Formula & Space group & System & Theory & Result \\
\hline
K5H4Br & Immm & - & HLE17 & theoretical Eg^dir 5.098 eV \\
Rb2SnCd2Te4 & C2/m, #12 & - & DFT-HSE06 & volume 37.1 Å3/atom \\
PtPd2 & P-3m1, #164 & +1% biaxial strain in the (0001) plane & DFT-r2SCAN & DOS within ~0.2 eV of EF 1.876 states/eV per atom; ⟨vF⟩ 3.051 10⁵ m/s; energy relative to the unstrained structure 2.972 meV per atom; average in-plane stress (σxx + σyy)/2 (tensile > 0) 2.991 GPa \\
La2O2Se & P-3m1, #164 & at 0.5 GPa & DFT-r2SCAN & volumetric strain -0.499 % \\